Simulation summary

Ta2NbTe2Se4 (P3m1) by r2SCAN+rVV10 → magnetic moment 0.0 μB/atom
Na4CuTeO6 (C2/c) by DFT-r2SCAN → magnetic moment 0.1 μB/atom
Fr2EuInI6 (Fm-3m) by r2SCAN+rVV10 → magnetic moment 0.0 μB/atom
RhRuO4 (P21/c) by DFT-r2SCAN → magnetic moment 0.0 μB/atom
FePd15Sn4 (P4/mmm) by DFT-r2SCAN → magnetic moment 0.2 μB/atom
V2Au3Sb4 (P63/mmc) by DFT-r2SCAN → magnetic moment 0.0 μB/atom
FeRh2 (Cmmm) by DFT-r2SCAN → magnetic moment 0.0 μB/atom
LaCo2Al2B (P4/mmm) by DFT-r2SCAN → magnetic moment 0.3 μB/atom
Cr5Rh6As (Immm) by DFT-r2SCAN → magnetic moment 0.0 μB/atom
K4CePu3O12 (P-1) by DFT-r2SCAN → magnetic moment 0.1 μB/atom
Sc2ZrFe4Ge4 (Immm) by DFT-r2SCAN → magnetic moment 0.0 μB/atom
RbFeZrSe3 (P21/m) by r2SCAN+rVV10 → magnetic moment 0.0 μB/atom
Ru2MnSn (Fm-3m) by DFT-r2SCAN → magnetic moment 0.0 μB/atom
YNbGe (P4/nmm) by DFT-r2SCAN → magnetic moment 0.2 μB/atom
Rb4Pu3SnTe8 (R-3m) by r2SCAN+rVV10 → magnetic moment 0.9 μB/atom
Sc5In3 (Cmmm) by DFT-r2SCAN → magnetic moment 0.0 μB/atom
Cu2GeF6 (P4_2/mnm) by DFT-r2SCAN → magnetic moment 0.0 μB/atom
RbVP2O7 (P2_1/c) by r2SCAN+U → magnetic moment 0.2 μB/atom
Tl2CdNpS4 (P2/m) by r2SCAN+rVV10 → magnetic moment 0.0 μB/atom
KCaTiCl6 (C2/c) by r2SCAN+U+rVV10 → magnetic moment 0.1 μB/atom
NbMnFeAl (F-43m) by DFT-r2SCAN → magnetic moment 1.2 μB/atom
CuP4O11 (P-1) by r2SCAN+U → magnetic moment 0.1 μB/atom
Cs4PuS4 (I-42m) by r2SCAN+rVV10 → magnetic moment 0.0 μB/atom
La6NiPt2 (P2_1/c) by DFT-r2SCAN → magnetic moment 0.1 μB/atom